| formula | symmetry | system | method | remark | result |
|---|---|---|---|---|---|
| gallium monoarsenide | - | pair made of beryllium on the gallium site and nitrogen on the arsenic site (Be$_{\mathrm{Ga}}$–N$_{\mathrm{As}}$), in the q = -1 charge state | DFT-r2SCAN | such values missed their lab check; one k-point can split like atoms by about 0.3 eV | initial-state As 3d core-level binding-energy shift relative to the perfect crystal, averaged over 3 atoms 3.0 Å from the defect center -0.51 eV; initial-state As 3d core-level binding-energy shift relative to the perfect crystal, averaged over 6 atoms 4.0 Å from the defect center -0.22 eV; initial-state As 3d core-level binding-energy shift relative to the perfect crystal, averaged over 2 atoms 4.7 Å from the defect center -0.17 eV |
| reaction Rh(acac)(cod)* → Rh(cod)* + acac* on Rh(111) precovered with 4.5 C2H5 per nm² | - | 1.57 nm² cell, acac: acetylacetonate, cod: 1,5-cyclooctadiene | optB88-vdW//rev-vdW-DF2 | the same calculation in rev-vdW-DF2 missed its lab check on clean surfaces' barriers; the barrier may be too high, as the path starts above the reactants' lowest state; it binds differently on the clean surface; the clean surface's value is doubtful | change in transition-state energy from the clean surface, with both energies relative to the gas 3.01 eV |
| α-cristobalite SiO$_2$(101) surface with 4.9 single silanol groups per nm² | - | band of the Si-O stretch of OH bonded to Si (2 modes per cell) at the reacting site after the step Hf-O-H* + InMe3 → Hf-O-InMe2* + CH4 (earlier: HfCl4 binds at O-H and loses Cl as HCl, then H2O replaces the grafted group's Cl with OH, releasing HCl (three times)), in-plane cell area of 1.6 nm² | r2SCAN+rVV10 | such values missed their lab check in r2SCAN+rVV10; the product may have lower forms | intensity-weighted centroid of the harmonic frequencies 953 1/cm; harmonic wavenumber with deuterium substituted for hydrogen 955 1/cm |
| the gas-phase ligand exchange RhF6 + TiCl4 → RhClF5 + TiCl3F | - | - | PBE0-D3(BJ)//ωB97X-D3(BJ) | not checked against measurements | ΔH of reaction at 298 K -59.2 kJ mol⁻¹ |
| the aqueous cleavage of the Cd-Te bond of Cd(OH)(H2O)2-TeH (a cluster model of CdTe) by water | - | 3 further explicit waters, in pure water, hydrolysis | r2SCAN-D4/SMD//B3LYP-D4 | this method missed its lab check; the change with temperature is unreliable; the metal has fewer neighbors than in many solids, so may react far more easily than its film; the metal may hold too few waters; ωB97M-V's barriers on metals are below measured ones | log10 of the pseudo-first-order Eyring rate constant per bond in s⁻¹ at 80 °C in pure water 3.7; log10 of the pseudo-first-order Eyring rate constant per bond in s⁻¹ at 160 °C in pure water 4.2 |
| Na$_2$Si$_2$O$_5$ (amorphous) | - | reaction Si-O + HF → Si-F + H-O of one molecule with one Si-O bond, one reaction site chosen for a low transition state: 1.57 Å bond, attacked Si 4-fold coordinated by O, leaving O linked to 1 Si and 3 Na, making angles of 94°, 99° and 127° with the bond | r2SCAN+rVV10 | a learned potential made the glass; other bonds change too | zero-point energy correction to the pre-reaction complex energy (relative to the free gas and the empty glass) 0.06 eV |
| Si vacancy containing added H near the interface of HfO$_2$ with the (001) face of Si | - | d = 3.1 Å into Si, interface 1: upper Si(001)/HfO$_2$ | DFT-r2SCAN | one site in one model; shallow levels aren't counted; the passivant doesn't stay bonded at the defect; includes a wider rearrangement of the stack; its rebonding leaves an atom further out short of a bond; the defect moves or rebonds away from this site; its depth differs with its charge | equilibrium trap charge state with E$_F$ at E$_v$ of Si 3 e; stable defect charge at the n-type limit of the Si gap (E$_F$ = E$_{CBM}$) -1 e |
| gaseous WCl5(OSiMe3) | - | name: pentachloro(trimethylsiloxo)tungsten | ωB97M-V without VV10//ωB97X-D3(BJ) | - | permanent electric dipole moment 5.27 D |
| 3C-SiC (F-43m) containing 1.5×10²¹ cm⁻³ of substitutional Pb_Si (3.12% of the Si sublattice) | - | neutral dopants arranged periodically, fixed undoped r2SCAN cell, without spin-orbit interaction | HSE06 on r2SCAN geometries | not checked against measurements | conduction electron group velocity as a fraction of the undoped band's at the filling level for one electron per dopant atom, corrected for folding by the dopant superlattice 0.98; unfolded conduction-band spectral weight at the Fermi level expected for one electron per dopant 93 %; contribution of lead orbitals to the conduction band at the hypothetical Fermi surface for one electron per dopant 2.3 %; replaced-atom character of the undoped conduction band at the energy corresponding to a filling of one electron per dopant 2.2 % |
| 3C-carborundum | F$\bar{4}$3m, No. 216 | phosphorus interstitial defect (P$_{\mathrm{i}}$), +1 charge state, 1 × 10²⁰ defects per cm³, at 300 K within the relaxation time approximation, excluding scattering by free carriers | r2SCAN + T-matrix and Boltzmann transport | this method missed its lab check on dopants that give free carriers; the defect's scattering is probably a little low; may not be converged in the phonon mesh | phonon frequency f_50 at 50% of the accumulated κ$_{ph}$ 1.9 THz; mean free path below which phonons carry 50% of the heat 3700 nm |
| nitrogen interstitial in the subsurface region of NiSi$_2$(111) (Si-terminated) | - | 3 N adatoms per cell (5.9 nm⁻²), the most weakly bound one moved to its preferred site between 2.58 and 5.16 Å deep while the rest remain adsorbed | BEEF-vdW on rescaled rev-vdW-DF2 geometries | the same calculation in rev-vdW-DF2 missed its lab check on pure metals; the layer reconstructs the surface, and other reconstructions may be lower; a whole plane shifted sideways, so it may depend on the slab's size | E − E(N on surface) 1.39 eV |
| a single Sn adatom on Mo(100) | - | - | r2SCAN+rVV10 | this method missed its lab check on barriers; the slab's magnetism may be an artefact | E$_a$ for hopping along the fast-diffusion direction 1.367 eV; exchange diffusion barrier with a surface atom 1.618 eV |